First-principles data

bare (0001) β-Si3N4, O atom (bonded to C and Si, and to Si of the surface; O-C 1.49 Å, O-Si 1.85 Å, O-surface Si 1.75 Å) of intact adsorbed Si(OEt)4, coverage 0.67 per nm² by PBEsol ΔSCF on r2SCAN+rVV10 geometries (remark: not checked against measurements; the surface is metastable, as it has a lower form; partly dissociated, with a bond stretched by over 18%) => O 1s core-level shift (CLS) referenced to O bonded to C and Si in gas-phase tetraethoxysilane 1.54 eV
hexagonal La2O3 (space group P-3m1, No. 164), Ge-H pair (Ge_{La}–H_{i}), charge +2, atom: O with 5 La at 2.40 to 2.81 Å, 3.6 Å from the defect by HSE06 ΔSCF on r2SCAN geometries (remark: such values missed their lab check) => O 1s core-level shift relative to the same site in the perfect crystal -0.10 eV, O 1s core-level shift with respect to the site-averaged pristine bulk value -0.36 eV
bare W(110) surface, O atom (bonded to O) of intact adsorbed O2, coverage 0.88 per nm² by RPBE ΔSCF on r2SCAN+rVV10 geometries (remark: not checked against measurements; at best metastable, as a reacted form is lower) => shift in O 1s core ionisation energy (binding energy plus adsorbate-free surface work function) relative to oxygen attached to 2 H in H2O gas -4.89 eV
amorphous Ga-Zn oxide (Ga:Zn = 2:1), O atom (of those within 4 Å) whose 1s level changes most at interstitial H (charge -1) by LAK ΔSCF on r2SCAN geometries (remark: not checked against measurements; a learned potential made the glass; without the cell's charged background, about 0.2 eV higher per unit of positive charge; some sites include a lasting rearrangement of the glass; most sites probably have a lower form) => ΔE_B(O 1s) averaged over the 4 sites with a first coordination shell of 1 Ga and 2 Zn, measured from the mean O value in the film without defects -0.73 eV
Ti3AlC(001)/m-HfO2(001)/Ti3AlC(001) stack, O atom (bonded to 3 Hf at 2.01 to 2.22 Å; 2.9 Å from the defect's centre; 4.8 Å into the monoclinic HfO2(001) from the electrode's outer plane) at Cl on O's site (2.2 Å into the monoclinic HfO2(001) from the electrode's outer plane) in a stack by r2SCAN ΔSCF (remark: atoms' shifts narrowly missed their lab check; one small model of the interface; the stack's own moments are left out) => XPS binding-energy shift of O 1s from the same atom's defect-free value -0.27 eV
amorphous In-Ga oxide (In:Ga = 1:5), O atom (neighbours Ga at 1.83 Å (which has 3 O), Ga at 1.87 Å (4 O), In at 2.22 Å (5 O); 2.12 Å from the defect) at an O vacancy holding one H (charge +1; as H on metal; the missing O was bonded to 1 In and 2 Ga; nearest metals Ga at 1.6 Å, Ga at 2.0 Å, In at 2.5 Å, Ga at 3.3 Å and Ga at 3.6 Å) by LAK ΔSCF on r2SCAN geometries (remark: not checked against measurements; a learned potential made the glass; without the cell's charged background, about 0.2 eV higher per unit of positive charge) => O 1s core-level binding energy shift relative to the O average in the defect-free film 0.29 eV
bare Pt(111) surface, O atom (bonded to 3 Pt of the surface) of adsorbed atomic O, coverage 0.94 per nm² by RPBE ΔSCF on r2SCAN+rVV10 geometries (remark: not checked against measurements) => shift in O 1s core ionisation energy (binding energy plus adsorbate-free surface work function) relative to oxygen attached to 2 H in H2O gas -4.31 eV
TiN(111)/o-Hf0.5Zr0.5O2/TiN(111) capacitor with 5.6 excess O atoms/nm², O atom (bonded to 2 Hf at 2.01 to 2.63 Å, 1 Zr at 2.13 Å and 1 La at 2.26 Å; bonded to the added La; 4.0 Å into the orthorhombic Hf0.5Zr0.5O2 from the electrode's outer plane that the polarization points away from) at La on Zr's site (2.9 Å into the orthorhombic Hf0.5Zr0.5O2 from the electrode's outer plane that the polarization points away from) in a stack by PBEsol ΔSCF on r2SCAN geometries (remark: atoms' shifts narrowly missed their lab check; one small model of the interface; the oxide has a head-to-head domain wall; the shift's zero is unsure by a few tenths of an eV) => O 1s core-level binding energy shift, referenced to the mean line 3 to 5.5 Å from the metal in orthorhombic Hf0.5Zr0.5O2 without the defect -0.63 eV, initial-state part of the O 1s shift (relative to the mean line 3 to 5.5 Å from the metal in the orthorhombic Hf0.5Zr0.5O2 without the defect) -0.70 eV, final-state (screening) part of the O 1s shift (relative to the mean line 3 to 5.5 Å from the metal in the orthorhombic Hf0.5Zr0.5O2 without the defect) 0.07 eV
indium gallium oxide (amorphous, 1 In per 1 Ga), O atom (neighbours Ga at 1.88 Å (which has 4 O), In at 2.05 Å (4 O), In at 2.13 Å (5 O)), defect-free, quenched sample 7 by LAK ΔSCF on r2SCAN geometries (remark: not checked against measurements; a learned potential made the glass) => O 1s core-level binding energy shift relative to the O average in the defect-free film 0.55 eV
baddeleyite (O2Zr), Ca-vacancy pair (CaZr–VO), charge -2, on the O site with 3 Zr at 2.05 to 2.16 Å, atom: O with 2 Zr at 1.96 to 2.07 Å and 1 Ca at 2.20 Å, 2.2 Å from the defect by PBEsol ΔSCF on r2SCAN geometries (remark: such values missed their lab check) => O 1s core-level shift relative to the same site in the perfect crystal -0.74 eV, O 1s core-level shift with respect to the site-averaged pristine bulk value -0.96 eV
O4SiZr (space group I41/amd, No. 141), vacancy-H pair (Va_{Zr}–H_{i}), charge -3, atom: O with 1 H at 0.98 Å, 1 Si at 1.64 Å and 1 Zr at 2.27 Å, 1.0 Å from the defect by PBEsol ΔSCF on r2SCAN geometries (remark: such values missed their lab check) => change in oxygen 1s binding energy from its perfect-crystal value 0.92 eV
beta-Ga2O3 (space group C2/m), Zr on Ga's site next to a vacancy of Ga, charge -2, on the Ga site with 4 O at 1.84 to 1.87 Å, atom: O with 3 Ga at 1.89 to 1.94 Å, 2.0 Å from the defect by r2SCAN ΔSCF (remark: such values missed their lab check) => O 1s core-level shift relative to the same site in the perfect crystal -1.88 eV, O 1s core-level shift with respect to the site-averaged pristine bulk value -1.78 eV, initial-state contribution to the O 1s core-level shift relative to the same site in the perfect crystal -1.95 eV, final-state relaxation contribution to the O 1s BE shift from the perfect-lattice value at the same site 0.07 eV
amorphous In-Ga oxide (In:Ga = 1:2), O atom (neighbours Ga at 1.82 Å (which has 4 O), Ga at 1.87 Å (4 O), In at 2.14 Å (5 O)), defect-free, quenched sample 7 by LAK ΔSCF on r2SCAN geometries (remark: not checked against measurements; a learned potential made the glass) => O 1s core-level binding energy shift relative to the O average in the defect-free film -0.04 eV
zircon-type HfO4Si, La-H pair (La_{Hf}–H_{i}), charge 0, atom: O with 1 H at 1.00 Å, 1 Si at 1.70 Å, 1 Hf at 2.35 Å and 1 La at 2.58 Å, 1.0 Å from the defect by r2SCAN ΔSCF (remark: such values missed their lab check) => change in oxygen 1s binding energy from its perfect-crystal value 2.32 eV, initial-state contribution to the O 1s core-level shift relative to the perfect crystal 1.82 eV, core-hole screening component of the oxygen 1s XPS chemical shift vs. the defect-free crystal 0.50 eV
Si4O5N2/Si(001), O atom (bonded to 2 Si at 1.62 Å with an angle of 175°; 4.9 Å from the defect's centre; 0.5 Å into the amorphous Si4O5N2 from the interface) at an O vacancy (charge 0; 4.7 Å into the amorphous Si4O5N2 from the interface) in a stack by HSE06 ΔSCF (remark: atoms' shifts narrowly missed their lab check; one small model of the interface) => E_B − ⟨E_B⟩ for O 1s (average taken inside the amorphous Si4O5N2 without the defect) -0.68 eV
Al2O3/GaN(0001) interface, O atom (bonded to 3 Al at 1.73 to 1.90 Å; 4.3 Å from the defect's centre; 2.9 Å into the amorphous Al2O3 from the interface at the Ga face (0001) of GaN) at interstitial H (charge -1; 3.3 Å into the amorphous Al2O3 from the interface at the Ga face (0001) of GaN) in a stack by HSE06 ΔSCF (remark: atoms' shifts narrowly missed their lab check; one small model of the interface; the glass has partly ordered; includes a wider rearrangement of the stack) => XPS binding-energy shift of O 1s from the same atom's defect-free value -0.09 eV